DFT results

N8 Y5 Zr3 in No. 166 was studied in r2SCAN, where its net magnetization equals 0.00 μ_B/atom.

Within r2SCAN, Ag2 Al1 In1 Se4 in No. 82 is found to have a net magnetization of 0.00 μ_B/atom.